{"formula": "InGaZnO4 (amorphous)", "case": "O atom (bonded to 3 In and 1 Ga; 2.67 Å from the defect) at an O vacancy (charge 0; the missing O was bonded to 3 In and 1 Ga; nearest metals In at 1.8 Å, In at 2.0 Å, In at 2.2 Å, Ga at 2.4 Å and Ga at 3.3 Å)", "xc": "r2SCAN meta-GGA", "remark": "such values missed their lab check; a learned potential made the glass", "quadrupole coupling C_Q of ¹⁷O [MHz]": -2.19, "field-gradient asymmetry η": 0.82}